Computed values

α-cristobalite SiO2(101) with 2.4 OSiMe3 and 2.4 OH per nm², etch step (*O)Si(CH3)3 + HF(g) + NH3(g) → (*O)SiF(CH3)2 + CH4(g) + NH3(g) (HF replacing CH3, with NH3 as the proton's relay), 1.63 nm² cell | HSE06-D3(BJ)//r2SCAN+rVV10 (remark: not checked against measurements; a proton is already shared or passed in the adsorbed state) | joint adsorption energy of both molecules prior to reaction, with negative values for bound states -1.42 eV